DFT results

Task: estimate the LDA (VWN) result for MoW3S6Te2 (No. 6).
Answer: computed band gap 0.55 eV

Task: estimate the DFT-PBEsol result for the point defect Au_Zn in B1 ZnO (1 of 16 replaced).
Answer: mean distance from the doped site to its 6 nearest neighbours 2.287 Å and change in volume per atom 2.920 %